Q: What does DFT-r2SCAN give for the (11-20) surface of HfTiPd4Al2 (space group P-6m2) (10.6 Å film)?
A: The density of states within about 0.2 eV of the Fermi level is 0.682 states/eV per atom.

Q: What does DFT-PBEsol give for the (11$\bar{2}$0) face of AuAgCuIn (space group P3m1) (7.5 Å thick)?
A: The density of states within about 0.2 eV of the Fermi level is 0.378 states/eV per atom.

Q: What does DFT (LDA) give for the (110) surface of V4CrCo (space group P4/mmm) (4.1 Å film)?
A: The density of states within about 0.2 eV of the Fermi level is 1.754 states/eV per atom.

Q: What does MS-B86bl give for Au$_3$InSb$_2$ (space group I4/mmm)?
A: The density of states within about 0.2 eV of the Fermi level is 0.414 states/eV per atom.

Q: What does HSE03 give for SrLa$_2$Ag (space group P4mm)?
A: The density of states within about 0.2 eV of the Fermi level is 1.166 states/eV per atom.

Task: estimate the optB88-vdW result for Sc5Ru4In (space group P4/mmm).
Answer: density of states within about 0.2 eV of the Fermi level 0.596 states/eV per atom

Q: What does DFT-PBEsol give for the (100) face of BaMg$_2$AgGa (space group I4mm) (7.0 Å thick) (remark: doubtful)?
A: The density of states within about 0.2 eV of the Fermi level is 0.839 states/eV per atom.

Task: estimate the DFT-r2SCAN result for the (001) surface of ZrTa5Mo6 (space group Immm) (20.4 Å film).
Answer: density of states within about 0.2 eV of the Fermi level 0.854 states/eV per atom